Calculated properties

PBEsol run on V₅Mo (space group P-3m1), neutral vanadium-on-Mo antisite defect, V-rich limit, 36-atom supercell finished: formation energy = -0.02 eV
HSE06 run on NaBa₃SbO₆ (space group R-3c), neutral vacancy on the Na sublattice (V_Na), 44-atom supercell, elemental reference states (remark: doubtful: it includes the strain energy of another functional's geometry) finished: formation energy = 4.59 eV